Calculated properties

crystal  space group  system  functional  volume [Å³ per atom]
Pb3SnSeTe3  P4/mmm, no. 123  -0.5% axial strain in the [110] direction  PBEsol  31.2